Simulation summary

harmonic transition-state theory on optB88-vdW//rev-vdW-DF2 gives CH3NH* → CH3* + NH* on Mo(321) (remark: the same calculation in rev-vdW-DF2 missed its lab check on barriers) a log10 k_f(200 °C) in s⁻¹ of -1.5, a log10 k_f(300 °C) in s⁻¹ of 1.2, a log10 k_f(400 °C) in s⁻¹ of 3.0 and a 300 °C reverse rate constant per site at unit coverages, log10(k/s⁻¹) of -7.8.